Simulation summary

[DFT-r2SCAN] scandium tin antimonide (Sc10Sn3Sb3) (P-62m): magnetic moment per atom = 0.00 Bohr magnetons per atom
[DFT-r2SCAN] Pt2RhAl (Fmmm): minimum Rh–Al interatomic distance = 2.49 Å, minimum Pt–Al interatomic distance = 2.51 Å
[r2SCAN+rVV10] cesium lithium americium bromide (Cs2LiAmBr6) (Fm-3m): density-of-states mass of conduction electrons = 2.7 m₀, 300 K effective density of conduction-band states N_C = 1.1e+20 cm^-3, separation between the lowest conduction band and the next one of the same spin = 3.50 eV, spin splitting between the conduction band edges = 2.67 eV, hole mass = 3.3 m₀, m*_DOS,h = 5.9 m₀
[DFT-r2SCAN] intermetallic Sr2YAu4Ga3 (P-4m2): interband part of Im ε(ω) at a photon energy of 3 eV = 6.7, interband part of Im ε(ω) at a photon energy of 5 eV = 5.1
[DFT-r2SCAN] BO3Rb2 (P63/mmc): E_f = -1.98 eV atom⁻¹
[DFT-r2SCAN] intermetallic Zr3Co2Rh (P4/mmm): E_f = -0.48 eV atom⁻¹
[DFT-r2SCAN] strontium calcium technetium oxide (SrCaTc2O8) (I-4): energy above hull (E_hull) = 8 meV/atom, cohesive energy = 5.52 eV atom⁻¹, calculated density = 4.53 g cm⁻³
[r2SCAN+rVV10] Tl3RuCl7 (Cm): magnitude of m_s(Ru) with SOC = 1.18 μB